When CaLa2Au (space group R-3m) is calculated with r2SCAN, the N(E) within ~0.2 eV of EF is 1.278 states/eV per atom and the average Fermi velocity is 2.156 10⁵ m/s. When Hf3MoRu2 (space group #123) is calculated with r2SCAN (remark: doubtful), the N(E) within ~0.2 eV of EF is 0.629 states/eV per atom. We ran HSE06 on IrPdCuGa (space group F-43m) (+1% biaxial strain in the (001) plane) and found that its N(E) within ~0.2 eV of EF is 0.248 states/eV per atom, its average Fermi velocity is 7.687 10⁵ m/s, its E_strain is 1.768 meV/atom and its mean in-plane stress (negative in compression) is 2.201 GPa. When Ga3NPSb (space group #156) (at 2 GPa) is calculated with mBEEF, the N(E) within ~0.2 eV of EF is 0.149 states/eV per atom. When ZrZn2Ga (space group #225) is calculated with MS-PBEl, the N(E) within ~0.2 eV of EF is 0.552 states/eV per atom and the average Fermi velocity is 6.581 10⁵ m/s. We ran r2SCAN on Y2Zn2Al4SiGe (space group #38) and found that its N(E) within ~0.2 eV of EF is 0.452 states/eV per atom. We ran HSEsol on Ti6AgSn2 (space group #189) and found that its N(E) within ~0.2 eV of EF is 0.656 states/eV per atom. We ran r2SCAN on Sc2RuNi (space group Fm-3m) and found that its N(E) within ~0.2 eV of EF is 0.409 states/eV per atom, its average Fermi velocity is 4.515 10⁵ m/s, its polycrystalline shear modulus in the Voigt-Reuss-Hill approximation is 61.48 GPa, its Young's modulus (Voigt–Reuss–Hill average) is 160.4 GPa, its C11 is 218.8 GPa and its C12 is 95.77 GPa. When HfCuSi2 (space group #129) ((001) in-plane biaxial strain of +1.2%) is calculated with PBEsol, the N(E) within ~0.2 eV of EF is 0.416 states/eV per atom, the E_strain is 3.296 meV/atom and the mean in-plane stress (negative in compression) is 2.890 GPa. We ran HSE06+D3(BJ) on ZrTe2 (space group #166) ((0001) in-plane biaxial strain of +1%) and found that its N(E) within ~0.2 eV of EF is 0.185 states/eV per atom, its average Fermi velocity is 5.511 10⁵ m/s, its E_strain is 1.477 meV/atom and its mean in-plane stress (negative in compression) is 0.920 GPa. We ran r2SCAN on Ag2CuAl (space group Pmmm) and found that its N(E) within ~0.2 eV of EF is 0.263 states/eV per atom, its average Fermi velocity is 11.48 10⁵ m/s, its free-carrier plasma energy averaged over all directions is 8.408 eV and its bulk resistivity × MFP, directional mean is 8.800 10⁻¹⁶ Ω m². We ran HSE06 on Pd5Al3 (space group #65) (constrained to the Ni5Al3 lattice) and found that its N(E) within ~0.2 eV of EF is 0.202 states/eV per atom. We ran HSE06 on La2Au (space group R-3m) (on the lattice of La2Rh) and found that its N(E) within ~0.2 eV of EF is 0.817 states/eV per atom and its average Fermi velocity is 4.150 10⁵ m/s. When TiBiSe2 (space group P-6m2) is calculated with HSE06 (remark: doubtful), the N(E) within ~0.2 eV of EF is 0.175 states/eV per atom. When Ba2N2F (space group #15) (ε_biax = +2% in the (001) plane, all other strains zero) is calculated with r2SCAN, the N(E) within ~0.2 eV of EF is 0.387 states/eV per atom, the E_strain is 3.822 meV/atom and the mean in-plane stress (negative in compression) is 1.327 GPa. When BaCuZnIn (space group #160) is calculated with r2SCAN+rVV10, the N(E) within ~0.2 eV of EF is 0.673 states/eV per atom and the average Fermi velocity is 4.260 10⁵ m/s. When SrCr2C2 (space group I4/mmm) (-1% biaxial strain in the (001) plane) is calculated with vdW-DF-cx, the N(E) within ~0.2 eV of EF is 0.910 states/eV per atom, the spin polarization near the Fermi level is -1.99 %, the largest local magnetic moment (spin contribution) is 0.382 Bohr magnetons, the E_strain is 1.115 meV/atom and the mean in-plane stress (negative in compression) is -1.843 GPa. When Au3Si (space group #65) is calculated with LDA, the N(E) within ~0.2 eV of EF is 0.430 states/eV per atom and the average Fermi velocity is 7.307 10⁵ m/s. When TaAlCu4 (space group #216) is calculated with MS1, the N(E) within ~0.2 eV of EF is 0.825 states/eV per atom. When HfZr4Cu (space group P4/mmm) is calculated with r2SCAN, the N(E) within ~0.2 eV of EF is 1.119 states/eV per atom. We ran MS2 on ScTe (space group P63/mmc) (at 1.5 GPa) and found that its N(E) within ~0.2 eV of EF is 0.517 states/eV per atom. When HfAu5Al (space group #123) is calculated with r2SCAN, the N(E) within ~0.2 eV of EF is 0.458 states/eV per atom. When ordered Zr0.25Ti0.75N (space group #139) is calculated with SG4, the N(E) within ~0.2 eV of EF is 0.420 states/eV per atom. When Hf2ZrRh (space group #123) (ε_[110] = +1.6%, uniaxial) is calculated with r2SCAN, the N(E) within ~0.2 eV of EF is 0.875 states/eV per atom, the average Fermi velocity is 3.596 10⁵ m/s, the E_strain is 1.913 meV/atom and the tension-positive uniaxial stress is 1.965 GPa. We ran TPSS on TiFeCoGa (space group #216) and found that its N(E) within ~0.2 eV of EF is 0.164 states/eV per atom and its average Fermi velocity is 2.110 10⁵ m/s. We ran PBEsol on RhNiCd2 (space group #123) and found that its N(E) within ~0.2 eV of EF is 0.369 states/eV per atom, its average Fermi velocity is 5.007 10⁵ m/s, its polycrystalline shear modulus in the Voigt-Reuss-Hill approximation is 55.83 GPa, its Young's modulus (Voigt–Reuss–Hill average) is 149.1 GPa, its C11 is 252.7 GPa and its C12 is 61.47 GPa. We ran r2SCAN on BaCaMg (space group #107) (ε_biax = +2% in the (110) plane, all other strains zero) and found that its N(E) within ~0.2 eV of EF is 1.072 states/eV per atom, its average Fermi velocity is 3.333 10⁵ m/s, its E_strain is 4.371 meV/atom and its mean in-plane stress (negative in compression) is 0.772 GPa. When Lu3N2 (space group #164) (constrained to the Sc3N2 lattice) is calculated with mBEEF, the N(E) within ~0.2 eV of EF is 0.264 states/eV per atom. We ran HSE03 on Nb3FeRh2 (space group #123) and found that its N(E) within ~0.2 eV of EF is 0.634 states/eV per atom, its spin polarization near the Fermi level is 15.96 % and its largest local magnetic moment (spin contribution) is 2.940 Bohr magnetons. We ran HSE06 on Hf2WSe2Te4 (space group #156) and found that its N(E) within ~0.2 eV of EF is 0.208 states/eV per atom. When MoZn2Ga (space group P4/mmm) is calculated with HSE12s+SOC, the N(E) within ~0.2 eV of EF is 0.484 states/eV per atom and the average Fermi velocity is 4.531 10⁵ m/s. When Ca2Au3Si (space group #166) (constrained to the Ca2Pd3Si lattice) is calculated with LDA, the N(E) within ~0.2 eV of EF is 0.354 states/eV per atom.